formula; symmetry; system; functional; remark; substitutional energy [eV]
Zn3Pd5Sr4; P-6m2; Hg(Zn) center (site 2 of 2), 1 out of 9; r2SCAN+SOC; doubtful: it includes the strain energy of another functional's geometry; -0.28
ilmenite NbLiO3; -; Ir(Li) center, 1 out of 8; SevenNet-0 (machine-learned potential); -; 5.04
SnGe5SeTe5; Pm; Ga(Sn) center, 1 out of 4; GGA-PBEsol; -; 0.18
Cu4Sc3Y; P4/mmm; Hf(Sc) center (site 1 of 3), 1 out of 12; DFT-LDA; doubtful: it includes the strain energy of another functional's geometry; 0.32
RhIrMoW; Pmmm; Mn(Rh) center, 1 out of 8; r²SCAN; -; 0.90
Ir3TiCa2; P63/mmc; Ta(Ti) center, 1 out of 6; DFT-LDA; doubtful: it includes the strain energy of another functional's geometry; 0.39
Zn3Cu2Y; P6/mmm; Pt(Cu) center, 1 out of 12; GGA-PBEsol; -; -1.24
AlIn5N2As4; P3m1; Si(As) center (site 1 of 4), 1 out of 12; HSE; -; 1.65